Crystal & Space group & Case & Theory & Result \\
\hline
Zr2I5Br & Amm2 & - & PBEsol+SOC & theoretical band gap 0.00 eV \\
NbWS$_{3}$Se & - & substitutional bromine on the selenium site (Br$_{Se}$) in a sheet, 1 in 6 & r2SCAN & density of states within about 0.4 eV of the Fermi level 0.363 states/eV per atom \\